Simulation summary

An ordered monolayer of the phosphonic acid C6H7O3P (R-PO(OH)2 → RPO3H* + ½ H2, R = phenyl) on pristine Ta(110) (3.72 molecules per nm², 2 per cell) was studied in optB88-vdW on rev-vdW-DF2 geometries (remark: not checked against measurements; a ring has leant over, and binds through its carbons), where its monolayer formation energy per molecule from the uncoated substrate and the vapor (negative values favorable) equals -4.09 eV.

The metal atom (of those within 4 Å) whose 1s level changes most at an O vacancy (charge +2) in amorphous InGaZnO4 was studied in LAK ΔSCF on r2SCAN geometries (remark: not checked against measurements; a learned potential made the glass; some sites include a lasting rearrangement of the glass), where its dispersion (1 s.d.) of indium 3d core-level shifts among the 24 such sites occupied by indium equals 0.25 eV and its dispersion (1 s.d.) of zinc 2p core-level shifts among the 36 such sites occupied by zinc equals 0.45 eV.

Within PBEsol ΔSCF on r2SCAN+rVV10 geometries, a surface Ga atom (bonded to 5 O; 1.7 Å below the adsorbate-free surface's top heavy atom) beside reacted AlEt3 (split into C4H10Al (on Ga and O) and C2H5 (on Ga)) on bare (010) face of beta-Ga2O3 (coverage 0.73 per nm²) (remark: its lab check passed, but had no case like this; the surface is metastable, as it has a lower form; other products may be lower) is found to have a binding energy offset of the gallium 2p3/2 photoemission peak from the substrate's own peak of 0.39 eV.

Within LAK ΔSCF on r2SCAN geometries, a Hf atom (bonded to 1 H at 1.97 Å and 5 O at 1.99 to 2.26 Å; bonded to the added H; 3.2 Å into the monoclinic HfO2(001) from the electrode's outer plane) at interstitial H (1.8 Å into the monoclinic HfO2(001) from the electrode's outer plane) in a stack of monoclinic HfO2(001) sandwiched between TaN(001) electrodes (remark: atoms' shifts narrowly missed their lab check; one small model of the interface; the stack has a lower, rebuilt form; without the defect, a final state screened by an electron from the metal, up to 1 eV under the poorly screened one; a final state screened by an electron from the metal, up to 1 eV under the poorly screened one; the frozen core made Hf's shifts 21% too large in test molecules) is found to have an EB(Hf 4f, with defect) − EB(Hf 4f, same atom without defect) of 0.24 eV.

Within rev-vdW-DF2, the reaction Ir(Me-amd)(CO)2* → Ir(Me-amd)(CO)* + CO* on Ir(111) precovered with 6.2 CH3 per nm² (1.61 nm² cell, Me-amd: N,N'-dimethylacetamidinate) (remark: this method missed its lab check on clean surfaces' barriers) is found to have an activation energy from the adsorbed reactant of 0.34 eV, an Ea,app (from the gas-phase reactant) of -1.45 eV and a ΔETS relative to the clean surface (gas-phase reference for both) of 1.87 eV.

Within harmonic transition-state theory on r2SCAN+rVV10//rev-vdW-DF2, WOI3(a) → WI3(a) + O(a) on the W(110) facet (remark: the same calculation in rev-vdW-DF2 missed its lab check on barriers; further bonds break past the saddle) is found to have a log10 kf(200 °C) in s⁻¹ of 11.3, a log10 kf(300 °C) in s⁻¹ of 11.6 and a log10 kf(400 °C) in s⁻¹ of 11.7.

An O atom (bonded to 1 In, 1 Ga and 1 Zn at 1.82 to 2.10 Å) in amorphous In-Ga-Zn-O (In:Ga:Zn = 5:1:6) (defect-free, quenched sample 6) was studied in HSE06 on r2SCAN geometries (remark: such values missed their lab check; a learned potential made the glass), where its ¹⁷O QCC (C_Q) equals 5.49 MHz.

gas-phase PH3 oxidative addition at the iridium center of [Ir(acac)(CO)2] affording [IrH(acac)(PH2)(CO)2] (acac: acetylacetonate) was studied in transition-state theory with Eckart tunneling on ωB97M-V//ωB97X-D3(BJ) (remark: this method missed its lab check on rates; may be far slower at low pressure), where its log10(k∞/k_coll) at 100 °C equals -16.3, its log10(k∞/k_coll) at 200 °C equals -13.7, its log10(k∞/k_coll) at 300 °C equals -12.0 and its log10(k∞/k_coll) at 400 °C equals -10.8.

defective SrTiO3 in the perovskite structure with 1 O vacancy and 2 Sr-site Na per 8 f.u. (lowest arrangement found, stress-free, space group P1) was studied in r2SCAN+rVV10 (remark: not checked against measurements; its symmetry isn't settled), where its largest O displacement magnitude u_max from ideal positions equals 0.37 Å.

the transition state of the gas-phase ligand exchange Mo(CH2CHCH2)Cp(CO)2 + BCl3 → MoCpCl(CO)2 + BCl2CH2CHCH2 (singlet path, step 2 of 2) was studied in ωB97X-D3(BJ), where its magnitude of the imaginary wavenumber equals 43 cm⁻¹ and its Hirshfeld fragment charge (first reactant) equals 0.28 e.

an excess sulfur atom in a-Ta2N (mean over cells) was studied in r2SCAN on a learned potential's geometries (remark: an unconverged hop may be higher; a learned potential made the glass), where its mean hop length along the easiest endless path equals 1.5 Å.

Within r2SCAN on r2SCAN+rVV10 geometries, a surface Hf atom (bonded to 6 O, and to C of the adsorbate; 0.9 Å below the adsorbate-free surface's top heavy atom; one of 2 alike) beside the adsorbed product of the step CCTBA → CO* + C11H10Co2O5* (CCTBA dissociates at its Co-C bond) on bare m-HfO2(-111) surface (coverage 0.76 per nm²) (remark: the product may have lower forms; less sure, as electrons probably drifted into a level that the hole pulls down) is found to have a Bader charge of Hf with the core hole (hole charge included) of 2.71 e.

A silicon-for-lanthanum substitution (Si_La) in hexagonal lanthanum oxide (net spin 1 μB at charge 0 and 0 μB at charge -1, in a metastable form at charge -1) was studied in HSE06 + one-dimensional multiphonon theory (remark: one charge is never the lowest (negative U); depends on the cell's size; from an extrapolated curve; such values missed their lab check badly, and real capture can be far faster), where its direct nonradiative multiphonon electron capture cross section at room temperature, initial charge state 0 equals 3e-15 cm², its direct nonradiative multiphonon electron capture cross section at T = 150 K, initial charge state 0 equals 3.2e-15 cm², its direct nonradiative multiphonon electron capture cross section at T = 450 K, initial charge state 0 equals 2.9e-15 cm², its direct multiphonon electron capture coefficient at room temperature for the defect in charge state 0 equals 3.5e-08 cm³/s and its activation energy of the electron capture cross-section near 300 K, charge state 0 equals 0.00 eV.

Within r2SCAN+rVV10//rev-vdW-DF2, the reaction HF* → F* + H* on Si-terminated MnP-type RhSi(011) (axes b < a < c) precovered with 17.7 F per nm² (1.58 nm² cell) (remark: the same calculation in rev-vdW-DF2 missed its lab check on clean surfaces' barriers; the layer has a lower arrangement that the search missed; the surface itself rearranges; the layer rearranges into a lower form than its reference; may include a further rebuilding of the surface; the clean surface was searched harder than the layer; only an estimate, as no saddle converged; a reactant or product has no intact minimum) is found to have a ΔETS relative to the clean surface (gas-phase reference for both) of 0.99 eV.

Within HSE06, a sulfur-for-nitrogen substitution paired with a gallium vacancy (S_N–V_Ga) in wurtzite gallium nitride (in its lowest form at each charge) (remark: not checked against measurements) is found to have a lowest eigenvalue of the elastic dipole tensor in charge state 0 (positive for lattice expansion) of 7.8 eV, an intermediate eigenvalue of the elastic dipole tensor in charge state 0 (positive for lattice expansion) of 12.6 eV and a largest principal value of the elastic dipole tensor in charge state 0 (positive for lattice expansion) of 14.6 eV.

Migration of the phosphorus interstitial in tetragonal dititanium nitride (Ti2N) [No. 136] (at rest P takes a site of N and pushes that atom out, in the fastest direction, along [001], under 1 bar each of PH3 and H2, as if the solution stayed dilute and no compound formed) was studied in PBEsol + harmonic transition-state theory on rescaled r2SCAN geometries and vibrations (remark: not checked against measurements; the lowest interstitial has a host atom off its site, which may take a high barrier to reach; in the undisturbed crystal it would dissolve less, bind to vacancies more strongly and perhaps move faster; one saddle of the network is mostly a move of host atoms, with an assumed prefactor; a lower path may have been missed; reaching this path from the most stable site may cost more; beyond the dilute limit, so only a formal value), where its log₁₀[Φ/(atoms m⁻¹ s⁻¹)] at 800 °C equals 17.1.

Within r2SCAN with half a core hole, an O atom (neighbours Ga at 1.87 Å (which has 4 O), Ga at 1.92 Å (4 O), Ga at 1.92 Å (4 O); 2.08 Å from the defect) at an O vacancy (charge +2; the missing O was bonded to 4 Ga; nearest metals Ga at 2.0 Å, Ga at 2.1 Å, Ga at 2.3 Å, Ga at 2.4 Å and Ga at 3.6 Å) in amorphous Ga-Zn oxide (Ga:Zn = 5:1) (remark: such values missed their lab check; a learned potential made the glass) is found to have a defect-induced shift of the same atom's O K-edge onset of 0.23 eV and a change in oxygen K-edge X-ray absorption centroid energy from that of the same atom without the defect of -0.42 eV.

Within r2SCAN molecular dynamics, one impact of a neutral 25 eV Ar atom on Si(100)-(2×1), with one OH and one H on each dimer, and every OH on the same side of the row, after 3.4 exchanges per nm² of OH for Cl (incident along the normal, on a line that passes 1.39 Å from Cl 1.9 Å above the top and 1.74 Å from Si 0.1 Å below the top, slab at 0 K, depths below the host's highest atom, negative above it) (remark: one trajectory, not a mean) is found to have a distance from the projectile to the nearest atom at 40.7 fs of 2.25 Å, a distance from the projectile to the nearest atom at 89.3 fs of 2.28 Å, a distance from the projectile to the nearest atom at 242.2 fs of 2.78 Å, a distance from the projectile to the nearest atom at 384.9 fs of 2.90 Å and a distance from the projectile to the nearest atom at 521.5 fs of 3.49 Å.

Within B3LYP-D4/C-PCM with 12 explicit outer waters, aqueous [Hf(C2H2O3)(H2O)6]²⁺ (dodecahedral, singlet, ligand bound by 1 alcohol O and 1 carboxyl O; ligand, in any protonation state: glycolate) is found to have a mean Hf–O(alcohol) bond length of 2.050 Å, a mean Hf–O_carboxyl distance of 2.189 Å, a mean Hf–O(water) bond distance of 2.269 Å, a nHB donated to outer-shell waters of 10 and a H-bond count with outer waters (solute as acceptor) of 4.

The etch step (*N)2(*NH)SiF + HF(g) → (*N)(*NH)SiF2 + *NH (HF breaking the Si-N back bond (to *N)) on amorphous Si3N4 with 4.3 F and 4.3 NH per nm² (at the Si that starts bonded to F at 1.59, N at 1.69, N at 1.80 and N at 1.84 Å, whose 1.80 Å bond breaks, 1.16 nm² cell) was studied in HSE06-D3(BJ)//r2SCAN+rVV10 (remark: not checked against measurements; a ligand bridges two atoms, which the equation doesn't show; its edge-sharing tetrahedra may be unusually reactive; one patch of a glass that a learned potential made; one site of one small amorphous model; the surface is metastable, as it has a lower form), where its energy of reaction (infinitely separated reactants to product) equals -0.27 eV.

A magnesium-for-barium substitution (Mg_Ba) in rhombohedral barium titanate [No. 160] (with the pure elements as reservoirs) was studied in r2SCAN with HSE06 band edges (remark: not checked against measurements), where its defect formation energy with EF halfway between the VBM and CBM equals 2.69 eV and its energetically most favorable charge state, Fermi level halfway between VBM and CBM equals 0.00 e.

self-diffusion in pure bulk molybdenum was studied in r2SCAN (remark: this method missed its lab check), where its migration barrier of the Mo self-interstitial equals 0.07 eV.

An O atom (bonded to 3 Al at 1.76 to 1.87 Å; 3.2 Å from the defect's centre; 5.0 Å into the amorphous Al2O3 from the interface) at an O vacancy (charge 0; 2.8 Å into the amorphous Al2O3 from the interface) in a stack of Al2O3 on arsenic-terminated (001) In0.5Ga0.5As was studied in r2SCAN ΔSCF on HSE06 geometries (remark: atoms' shifts narrowly missed their lab check; one small model of the interface; the alloy is an ordered stand-in; not converged with the cell's size), where its EB(O 1s, with defect) − EB(O 1s, same atom without defect) equals -0.67 eV.

Within LDA, a bilayer of GaSe-type GaInS2 (S-In-Ga-S from the bottom) on PtSe2 in AbC AccA stacking (sites lettered from the bottom, anions in capitals, strained to a common lattice) (remark: not checked against measurements) is found to have an interlayer spacing d (between the facing atomic planes) of 2.779 Å, a potential step (top vacuum minus bottom vacuum) of 471.9 mV, a rigid-layer shear mode frequency of 18.3 cm⁻¹ and a rigid-layer LBM frequency of 27.8 cm⁻¹.

Within PBE0-D3(BJ)//ωB97X-D3(BJ), the gas-phase ion-pair formation e⁻ + Ta(NMe2)2 → Ta(NMe2)⁻ + NMe2⁺ (rearranged) + e⁻ (remark: not checked against measurements) is found to have a thermodynamic threshold (T = 0 K) of 9.46 eV.

Within r2SCAN, a Zn atom (neighbours O at 1.87, 1.95 and 2.14 Å; H at 1.57 Å; nearest metal Zn at 2.82 Å; 1.57 Å from the defect) at interstitial H (charge -1; as H on metal; nearest metals Zn at 1.6 Å, In at 1.9 Å, Zn at 2.1 Å, Zn at 2.6 Å and Zn at 3.2 Å) in amorphous In-Zn oxide (In:Zn = 1:2) (remark: such values missed their lab check; a learned potential made the glass; usually not the lowest form at this charge) is found to have a ⁶⁷Zn quadrupolar coupling constant C_Q of 32.4 MHz and a quadrupole asymmetry parameter η of 0.80.

Within ωB97M-V/C-PCM//B3LYP-D4, the Si-O hydrolysis step in acidic wet etching of SiO2 (modeled by the SiF3-OSi(OH)3 cluster) with aqueous H3O⁺ (1 further explicit water, etchant at 1 mol/L, associative path) (remark: this method missed its lab check; with so few waters the separated reactants lie too high, so the etchant seems too reactive) is found to have a ΔG(separated reactants → product complex) at 25 °C of 57.7 kJ/mol.

Within PBEsol, S diffusion along the coincidence interface of Mo(001) with TiN(001) (matched at 8:9 surface cells, rotated by 45°, TiN strained by -0.7% and -0.7%) (remark: the same calculation in r2SCAN missed its lab check; an idealized interface) is found to have an Ea along [010], with any defect formation energy included of 1.85 eV, an Ea along [-100], with any defect formation energy included of 1.85 eV, a change in diffusion activation energy from bulk to boundary (direction of lowest activation energy) of -1.26 eV and a ΔQ + E_seg for the direction of lowest activation energy, with ΔQ = Qgb − Q_bulk of -3.65 eV.

Within transition-state theory on HSE06-D3(BJ)//r2SCAN+rVV10, the reaction O-AlMeCl* + H2 → O-AlHCl* + CH4 (co-reactant's ligand exchange; following O-H* + AlMe2Cl → O-AlMeCl* + CH4; the grafted Al is bonded to one O and one OH of the surface) on α-cristobalite SiO2(101) slab with 4.9 single Si–OH groups per square nanometer of surface (1.63 nm² cell) (remark: r2SCAN+rVV10 missed its lab check on barriers) is found to have a log10 of the number of barrier crossings per second per free site from the gas at 1 Torr and 100 °C of -21.8, a log10 of the number of barrier crossings per second per free site from the gas at 1 Torr and 200 °C of -16.5, a log10 of the number of barrier crossings per second per free site from the gas at 1 Torr and 300 °C of -13.0 and a log10 of the number of barrier crossings per second per free site from the gas at 1 Torr and 400 °C of -10.6.

gaseous MgPh2 (name: diphenylmagnesium) was studied in binary-encounter-Bethe (BEB) theory on G0W0 levels//ωB97X-D3(BJ) (remark: not checked against measurements), where its electron-impact ionization rate constant (Maxwellian EEDF, Te = 2 eV) equals 1.5e-15 m³/s, its electron-impact ionization rate constant (Maxwellian EEDF, Te = 3 eV) equals 1e-14 m³/s, its electron-impact ionization rate constant (Maxwellian EEDF, Te = 5 eV) equals 5.6e-14 m³/s and its electron-impact ionization rate constant (Maxwellian EEDF, Te = 10 eV) equals 2.5e-13 m³/s.

Within r2SCAN, oxygen vacancy near the interface of germanium (001) with Al2O3 (6.0 Å into the amorphous Al2O3 from interface 2, the lower (001) face of Ge against Al2O3, at a site bonded to 3 Al, Fermi level at the VBM of Ge, against O2 molecules) (remark: one site in one model; includes a wider rearrangement of the stack; not converged with the cell's size; a lower structure may be missing; not checked against measurements) is found to have a defect formation energy E_f for q = +2 of 4.79 eV.

Within PBEsol on HSE06 geometries, a vacancy of In next to interstitial H in zinc-blende InP [F-43m] (charge -1, spin 1/2, about Cs symmetry, nucleus: In with 4 P at 2.54 to 2.57 Å, 2.56 Å from the atom with the most spin, mean of 2 alike) (remark: the isotropic part lacks core polarization) is found to have a ¹¹⁵In isotropic hyperfine constant of -67.5 MHz and an anisotropic ¹¹⁵In hyperfine interaction constant b (A∥ = a + 2b) of -1.66 MHz.